1. Fe3Co2Ni (Cmmm), (010) surface, 5.8 Å film: GGA-PBE average DOS within approximately ±0.2 eV of the Fermi level 1.086 states/eV per atom, DOS spin polarization near E_F -68.25 %, largest on-site spin moment 2.926 Bohr magnetons
2. orthorhombic ordered Sn₀.₅Ge₀.₅ (Fmmm), Zn incorporated on the Ge sublattice (Zn_Ge), biaxial ε_∥ = +3% on (001), 6.25% Zn: GGA-PBE (remark: doubtful) average DOS within approximately ±0.4 eV of the Fermi level 0.487 states/eV per atom
3. trigonal ZrMo₂O₈ (zirconium molybdate) (P3̄m1), 2D sheet, 2 layers thick: PBE+D3(BJ) effective mass of electrons 0.64 m0
4. tetragonal Ga₃SbS₄ (I4/mmm): DFT-LDA (remark: doubtful) average DOS within approximately ±0.2 eV of the Fermi level 0.493 states/eV per atom